First-principles data

PET-OMat-S (machine-learned potential) predicts that WTiO4 in Cmmm, no. 65 (shear strain of +3% between the [010] and [100] directions) (remark: doubtful: it relaxed to a cell whose proportions differ from the given one's by over 8%) has a strain energy of 1.264 meV/atom and a shear component of the stress tensor of 1.148 GPa. DFT-PBE predicts that Pb2SeTe in Pm, no. 6 ((010) in-plane biaxial strain of +1.5%) has an electron effective mass m* of 0.20 m_0. PW91 predicts that MgZnO2 in P3m1, no. 156 (biaxially strained by +1% in the (0001) plane, cell otherwise fixed) has a directionally averaged hole effective mass (harmonic mean) of 0.871 m_0, a strain energy of 2.350 meV/atom and an average in-plane stress (tensile positive) of 2.830 GPa. PW91 predicts that dinickel germanide in P63/mmc, no. 194 has an electronic density of states near the Fermi level (within about 0.2 eV) of 0.631 states/eV per atom. GLLB-SC predicts that a nanosheet of InGaS2 (uniaxial strain ε_xx = -0.5%, x ∥ shortest lattice vector) (remark: doubtful) has a directionally averaged hole effective mass (harmonic mean) of 3.601 m_0. PBE+U predicts that Li3Ti2VO6 in C2/m, no. 12 has a ΔH_f of -2.84 eV atom⁻¹. HSE06@PBE predicts that MgZnSe2 in R3m, no. 160 ((0001) in-plane biaxial strain of +1.5%) has a calculated direct gap E_g,dir of 2.597 eV. DFT-PBE predicts that half-Heusler MgNiBi (at 2 GPa) has an electronic density of states near the Fermi level (within about 0.2 eV) of 0.486 states/eV per atom and a Fermi-surface average of v_F of 6.667 10⁵ m/s.